Na<sub>4</sub>LiV<sub>3</sub>O<sub>8</sub> (C2/m) by r2SCAN+U -> electron effective mass m* 23.00 m0
CsNpPuO<sub>6</sub> (C2/m) by r2SCAN+U -> computed smallest direct band-gap energy E<sub>g</sub>,dir 1.47 eV, computed band gap with SOC 1.30 eV
TiPd<sub>3</sub>Au<sub>4</sub> (Immm) by r2SCAN -> Ti-site V<sub>zz</sub> 1.44 ×10²¹ V/m², Ti-site field-gradient asymmetry parameter 0.45, Ti quadrupolar coupling magnitude 8.60 MHz, max. NQR freq. (Ti) 1.81 MHz
C<sub>4</sub>H<sub>4</sub>F<sub>3</sub>LiO<sub>6</sub>S (P2<sub>1</sub>/c) by r2SCAN+SOC -> spin-splitting energy ΔE (VB) 0.00 meV, valence-band spin-splitting coefficient α 0.00 eV Å, conduction-band spin splitting 0.00 meV, linear spin-splitting coefficient of the conduction band 0.00 eV Å
SrNi<sub>2</sub>Ge<sub>2</sub> (I4/mmm) by r2SCAN -> ε<sub>1</sub> at 633 nm 2.0, ε<sub>2</sub> at 633 nm 9.3
Y<sub>6</sub>RhCu<sub>5</sub> (Cmmm) by r2SCAN -> average Bader volume of Y 16.3 Å3, average Bader volume of Rh 29.0 Å3, average Bader volume of Cu 24.1 Å3
Cs8Br3Cl4F (C2/m) by r2SCAN+rVV10 -> average Bader volume of Cs 40.1 Å3, average Bader volume of Br 46.0 Å3, average Bader volume of Cl 40.1 Å3, average Bader volume of F 23.8 Å3
Nb<sub>5</sub>Al<sub>4</sub> (P6<sub>3</sub>/mcm) by r2SCAN -> occupation n_4d per Nb atom 4.4, niobium 4d band centre (filled states only, Fermi level at zero) -2.02 eV, occupation n_3p per Al atom 2.1, aluminum 3p band centre (filled states only, Fermi level at zero) -2.72 eV
Zn<sub>2</sub>SnSe<sub>4</sub> (I-42m) by r2SCAN+rVV10 -> shortest Zn–Se distance 2.45 Å, shortest Sn–Se distance 2.55 Å
CaTi<sub>2</sub>TeO<sub>8</sub> (C2/m) by r2SCAN -> Ca-site V<sub>zz</sub> -4.52 ×10²¹ V/m², Ca-site field-gradient asymmetry parameter 0.46, Ca quadrupolar coupling magnitude 4.46 MHz, max. NQR freq. (Ca) 0.935 MHz, Ti-site V<sub>zz</sub> 5.54 ×10²¹ V/m², Ti-site field-gradient asymmetry parameter 0.27
CaPuO<sub>2</sub>I (P2<sub>1</sub>/m) by r2SCAN -> electron DOS effective mass 7.9 m0, effective density of states for electrons at room temperature 5.6e+20 cm⁻³, energy offset of the next same-spin conduction band 0.28 eV, density of states effective mass of holes 29 m0, effective density of states for holes at room temperature 4e+21 cm⁻³, energy separation to the next valence band of the same spin 0.00 eV
CaScAu<sub>4</sub>Zn<sub>2</sub> (R-3m) by r2SCAN -> absorption cross section per unit volume of a small sphere in water from 400 to 700 nm 29 μm²/μm³, absorption cross section per unit volume of a small sphere in water from 700 to 1350 nm 3.6 μm²/μm³